{"compound": "polar orthorhombic ZrO2 (space group 29) with cation-site Bi at 18.8% and compensating O vacancies on 4.69% of the O sublattice", "system": "zero external stress, one Zr26Bi6O61 SQS supercell, one domain, index 1 for the long axis and 3 for the polar axis, pointing along P relative to fluorite", "method": "hybrid DFT (HSE06)", "remark": "not checked against measurements; a more distorted form of the stress-free polar phase is lower", "effective thin-film piezoelectric constant d33,f, clamped in plane, along c [pm/V]": -2.54}
{"compound": "amorphous In-Ga mixed oxide with a molar In-to-Ga ratio of 1:5", "system": "O atom (bonded to 3 Ga; 2.62 Å from the defect) at an O vacancy holding two H (charge 0; as two H on metals; the missing O was bonded to 3 Ga; nearest metals Ga at 2.0 Å, Ga at 2.0 Å, Ga at 2.5 Å, Ga at 3.2 Å and Ga at 3.6 Å)", "method": "DFT (r2SCAN)", "remark": "not checked against measurements; a learned potential made the glass; with the core hole its sign may differ", "O 1s binding energy shift in the initial-state approximation, relative to the O mean in the pristine film [eV]": -0.90, "initial-state O 1s core-level binding energy shift relative to the same atom in the defect-free structure [eV]": -0.19}
{"compound": "amorphous HfO2 film surface with an areal OH density of 6.7/nm²", "system": "1-hexyne adsorbed, 10 Pa gas pressure, 1.19 nm² cell", "method": "transition-state theory on HSE06-D3(BJ)//r2SCAN+rVV10", "remark": "not checked against measurements; one patch of a glass that a learned potential made", "base-10 logarithm of the equilibrium fractional coverage of the intact adsorbate at 250 °C, without reactions": -2.8}
{"compound": "reaction of adsorbed cyclo[CH2CHCHCHCHCHCHCH] with adsorbed O to adsorbed cyclo[CHCHCHCHCHCHCHCH] and OH on Cu(111)", "method": "optB88-vdW//rev-vdW-DF2", "remark": "the same calculation in rev-vdW-DF2 missed its lab check", "activation energy relative to the separately adsorbed reactants [eV]": 0.48}
{"compound": "antipolar orthorhombic (Pbca) ZrO2 with Ga on 6.25% of the cation sites and Nb on 6.25% of the cation sites", "system": "stress-free, one quasi-random Zr28Ga2Nb2O64 cell", "method": "HSE06 on r2SCAN+rVV10 geometries", "remark": "not checked against measurements", "relative energy (polar Pca2_1 phase = 0) [meV per formula unit]": 15.4}
{"compound": "Si(100)-(2×1), with one H on each dimer atom", "system": "reaction MoCl5 → MoCl5* (in which the surface's Si-Si bond parts), 1.18 nm² cell", "method": "r2SCAN+rVV10", "remark": "this method missed its lab check on barriers; a spin crossing wasn't calculated; a structure isn't fully relaxed; other bonds change too", "E_TS − E_IS, with the adsorbed state as initial state (IS) [eV]": 0.78, "apparent barrier (transition state vs. separated reactants) [eV]": 0.04}
{"compound": "cubic indium oxide", "system": "sodium at the indium position (Na_In), energetically preferred configuration in each charge state", "method": "DFT (r2SCAN)", "remark": "its two charges lie on unlike sites or axes; not checked against measurements", "ε(0/2-) − E_v [eV]": 0.73, "pressure coefficient of the (0/-2) transition level relative to the valence band maximum [meV/GPa]": 9, "pressure coefficient of E_C − ε(0/-2) [meV/GPa]": 25}
{"compound": "CCHCHCCCHO* + O* → CCHCHCCCO* + OH* step on the (111) surface of Mo", "method": "rev-vdW-DF2", "TS C···H distance (bond cleavage) [Å]": 1.52, "forming H-O bond distance at the TS [Å]": 1.32, "rigid-slab imaginary frequency at the first-order saddle point, given as a positive number [1/cm]": 1557, "total net Bader charge of the adsorbed species in the TS geometry [e]": -3.75, "ΔE_ZPE‡ for the forward reaction [eV]": -0.15}
{"compound": "Cu at the (10-12)[1-210] symmetric tilt grain boundary in hcp Ru", "system": "occupying Ru lattice sites, 2.92 solutes per nm²", "method": "r2SCAN + Landauer transport", "remark": "this method missed its lab check on pure metals' clean boundaries; may not be converged", "change in specific resistance relative to the clean grain boundary [fΩ m²]": -0.005, "resistance–area product (RA) [fΩ m²]": 0.539, "1 − T̄ (T̄ = mean electron transmission probability) [%]": 48.4, "Landauer–Büttiker conductance per unit area [×10¹⁵ S/m²]": 0.8975}
{"compound": "bare wurtzite ZnO(10-10)", "system": "recoil ejection of O from the surface, kick along the outward normal to the O atom, which has 3 O-Zn bonds to the surface and is outermost, 1.34 nm² cell at 0 K, one trajectory after a recoil of 7.07 eV", "method": "r2SCAN molecular dynamics", "O height change z(82.11 fs) − z(0) [Å]": 3.51}
{"compound": "[Hg(C2H8N2)(H2O)4]²⁺(aq)", "system": "octahedral, singlet, ligand bound by 2 amine N; ligand, in any protonation state: ethylenediamine", "method": "ωB97M-V/SMD//B3LYP-D4 with 12 explicit outer waters", "combined IAO charge of all outer-sphere H2O molecules [e]": 0.35}
{"compound": "SiO2 on Si(110) (model 2)", "system": "O atom (bonded to 2 Si at 1.61 Å with an angle of 123°; 3.5 Å from the defect's centre; 0.4 Å into the amorphous SiO2 from the interface) at a Si dangling bond (backed by three Si, a centre of the Pb family) (charge +1; 2.6 Å into the Si from the interface) in a stack", "method": "HSE06 ΔSCF", "remark": "atoms' shifts narrowly missed their lab check; one small model of the interface", "O 1s binding energy shift with respect to the same atom without the defect [eV]": 0.47}
{"compound": "gaseous InMe(dmp)", "system": "name: (3-dimethylaminopropyl)(methyl)indium", "method": "B2GP-PLYP-D3(BJ)//ωB97X-D3(BJ)", "remark": "not checked against measurements", "ionization energy without geometry relaxation [eV]": 5.83, "adiabatic ionization energy [eV]": 4.83, "E(neutral) − E(anion) with both at the neutral equilibrium geometry [eV]": 0.30, "adiabatic electron affinity (AEA) [eV]": 0.83, "anion vertical detachment energy [eV]": 1.21}
{"compound": "H transfer from CH3OH* to Me-amd* to form HMe-amd* and CH3O* on Ni(111)", "system": "HMe-amd: N,N'-dimethylacetamidine, Me-amd: N,N'-dimethylacetamidinate", "method": "RPBE//rev-vdW-DF2", "activation energy relative to the separately adsorbed reactants [eV]": 0.66}
{"compound": "aqueous species MoO3Cl⁻", "system": "tetrahedrally coordinated, S = 0 state", "method": "B3LYP-D4/C-PCM with 12 explicit outer waters", "Mo–Cl bond length (avg.) [Å]": 2.311, "mean Mo–oxo bond distance [Å]": 1.730, "number of H-bonds donated by the solute to the outer waters": 0.00, "number of hydrogen bonds accepted from outer-sphere water molecules": 6}
{"compound": "bare (111) face of platinum", "system": "reaction MoO2Cl2 → MoO2Cl* + Cl*, surface cell area 1.07 nm²", "method": "RPBE//r2SCAN+rVV10", "remark": "not checked against measurements; its electronic state is in doubt", "ΔE_rxn (separated reactants → adsorbed products) [eV]": 0.21}
{"compound": "perovskite CdHfO3", "system": "stress-free, space group R3c, pseudocubic axes a ≤ b ≤ c", "method": "DFT (PBEsol)", "remark": "not checked against measurements", "average M–X–M angle between connected octahedra [deg]": 145.2, "max. cell-angle deviation from 90° [deg]": 2.4}
{"compound": "ZnO:Mg (P6₃mc) with [Mg] = 5.9×10²⁰ cm⁻³ (1.39% of Zn sites)", "system": "periodic charge-neutral doping, pristine r2SCAN lattice constants, SOC not included", "method": "DFT (r2SCAN)", "remark": "not checked against measurements", "impurity scattering potential for electrons (rms matrix element times cell volume) at q = 0.40 Å⁻¹ and 0.54 eV from the conduction band edge [eV Å³]": 27}
{"compound": "ordered Hf0.5Zr0.5O2", "space_group": "Cmmm", "system": "bismuth at the hafnium position (Bi_Hf)", "method": "hybrid DFT (HSE06)", "remark": "this method missed its lab check", "upper limit of the stable charge-state range [e]": 1, "minimum stable charge q_min [e]": -1}
{"compound": "molybdenum disilicide (MoSi2)", "space_group": "I4/mmm", "system": "free-standing (001) nanofilm (thickness 0.78 nm), atomic layers: 6, termination: Si on Mo (both surfaces), as-cut outer layer spacing: 1.29 Å", "method": "DFT (r2SCAN)", "optimized spacing between layers 1 and 2, counted from the top surface [Å]": 1.203, "optimized spacing between layers 2 and 3, counted from the top surface [Å]": 1.297, "optimized spacing between layers 3 and 4, counted from the top surface [Å]": 1.253}
{"compound": "layered hexagonal (held flat) GaN with Ca on 16.7% of the cation sites and Ge on 16.7% of the cation sites", "system": "stress-free, one quasi-random Ga32Ca8Ge8N48 cell", "method": "HSE06 on r2SCAN+rVV10 geometries", "remark": "not checked against measurements", "VBM position with the wurtzite VBM as zero, anion-aligned [eV]": 0.14, "CBM relative to wurtzite CBM (aligned at the anions) [eV]": -0.11}
{"compound": "alpha-quartz silica", "space_group": "P3221", "system": "vacancy–lithium defect pair (V_Si–Li_i), charge -2, spin 1/2, about C1 symmetry, nucleus: Si with 4 O at 1.59 to 1.65 Å, 3.59 Å from the atom with the most spin", "method": "hybrid DFT (HSE06)", "remark": "HSE06, which gave the structure, may spread the hole too far", "spin-up minus spin-down electron count in the atom's Voronoi cell [electrons]": 0.010, "p contribution to the site's PAW-sphere spin magnetisation [electrons]": 0.004, "atomic d spin population ρ_d (PAW sphere) [electrons]": 0.006}
{"compound": "gas-phase dissociative electron attachment e⁻ + InMe2(SiH3) → InMe2 + SiH3⁻", "method": "ωB97M-V//ωB97X-D3(BJ)", "remark": "not checked against measurements", "E_th (thermochemical, 0 K) [eV]": 1.26}
{"compound": "amorphous In-Ga-Zn-O (In:Ga:Zn = 2:1:1)", "system": "O atom (neighbours Ga at 1.82 Å (which has 4 O), Ga at 1.87 Å (6 O), In at 2.20 Å (6 O)), pristine structure from quench run 4, 1 eV line broadening, absolute energy scale set by the measured peak of ZnO", "method": "r2SCAN with half a core hole", "remark": "such values missed their lab check; a learned potential made the glass", "onset energy of the oxygen K-edge NEXAFS spectrum at the 0.25 Mb level [eV]": 532.48, "O K-edge XAS intensity-weighted average energy (IWAE, 528–548 eV) [eV]": 539.52, "O K-edge NEXAFS peak position (1st of 3) [eV]": 534.7, "O K-edge absorption peak energy (2nd of 3 peaks) [eV]": 538.2, "O K-edge absorption peak energy (3rd of 3 peaks) [eV]": 540.6}